{"formula": "GeV4S8", "sg": "F-43m", "xc": "r2SCAN", "D_calc [g cm⁻³]": 3.77, "energy relative to competing phases [meV/atom]": 4, "cohesive energy (E_coh) [eV/atom]": 4.59, "experiment": "density = 3.932 g/cm³ (cubic, calculated from X-ray cell)"}
{"formula": "Mn₅Mg₆Li₂₇N₂₂", "sg": "P1", "xc": "r²SCANh", "D_calc [g cm⁻³]": 2.55, "energy relative to competing phases [meV/atom]": 55}
{"formula": "MnSr₂OS₃", "sg": "P1", "xc": "r2SCAN", "D_calc [g cm⁻³]": 3.54, "energy relative to competing phases [meV/atom]": 60, "cohesive energy (E_coh) [eV/atom]": 4.66}
{"formula": "Cu₄O", "sg": "C2/m", "xc": "r2SCAN", "D_calc [g cm⁻³]": 7.29, "energy relative to competing phases [meV/atom]": 41, "cohesive energy (E_coh) [eV/atom]": 3.95, "total DOS at the Fermi energy [per eV per atom]": 0.14}
{"formula": "Cu₅La₅O₁₃", "sg": "P4/m", "xc": "r²SCAN+U", "D_calc [g cm⁻³]": 7.21}
{"formula": "Mn₂CaF₆", "sg": "Pbcn", "xc": "r²SCAN+U", "D_calc [g cm⁻³]": 3.74, "energy relative to competing phases [meV/atom]": 11}
{"formula": "TiCoLa₂S₅", "sg": "Pnnm", "xc": "r²SCAN+rVV10", "D_calc [g cm⁻³]": 4.98, "energy relative to competing phases [meV/atom]": 40, "cohesive energy (E_coh) [eV/atom]": 5.65}
{"formula": "Ti2Ga2N", "sg": "Cm", "xc": "r2SCAN", "D_calc [g cm⁻³]": 6.14, "energy relative to competing phases [meV/atom]": 45, "cohesive energy (E_coh) [eV/atom]": 5.01, "total DOS at the Fermi energy [per eV per atom]": 0.36}
{"formula": "YCrO4", "sg": "I41/amd", "xc": "r2SCAN", "D_calc [g cm⁻³]": 4.31, "energy relative to competing phases [meV/atom]": -14, "cohesive energy (E_coh) [eV/atom]": 6.00}
{"formula": "ZnSrO", "sg": "Pbcm", "xc": "r2SCAN", "D_calc [g cm⁻³]": 5.66, "energy relative to competing phases [meV/atom]": 58, "cohesive energy (E_coh) [eV/atom]": 3.97, "total DOS at the Fermi energy [per eV per atom]": 0.09}
{"formula": "MnCrO2", "sg": "I-42d", "xc": "r²SCAN+U", "D_calc [g cm⁻³]": 4.79, "energy relative to competing phases [meV/atom]": 343}
{"formula": "Pd₃Ni₂H", "sg": "I4/mmm", "xc": "r2SCAN", "D_calc [g cm⁻³]": 10.51, "cohesive energy (E_coh) [eV/atom]": 3.95, "total DOS at the Fermi energy [per eV per atom]": 1.013}
{"formula": "ZnCoTiSb₂", "sg": "Pm", "xc": "r²SCAN+rVV10", "D_calc [g cm⁻³]": 6.91, "energy relative to competing phases [meV/atom]": 64, "cohesive energy (E_coh) [eV/atom]": 3.80, "total DOS at the Fermi energy [per eV per atom]": 0.09}
{"formula": "Fe2CuAuP2", "sg": "Cm", "xc": "r²SCAN+rVV10", "D_calc [g cm⁻³]": 9.51, "energy relative to competing phases [meV/atom]": 142, "cohesive energy (E_coh) [eV/atom]": 4.34, "total DOS at the Fermi energy [per eV per atom]": 0.30}
{"formula": "Cu3P", "sg": "P63cm", "xc": "r²SCAN+rVV10", "D_calc [g cm⁻³]": 7.58, "cohesive energy (E_coh) [eV/atom]": 4.03, "total DOS at the Fermi energy [per eV per atom]": 0.077, "experiment": "density = 7.147 g/cm³"}
{"formula": "ZrSc₂O₅", "sg": "P2₁/c", "xc": "r2SCAN", "D_calc [g cm⁻³]": 4.62, "cohesive energy (E_coh) [eV/atom]": 7.27}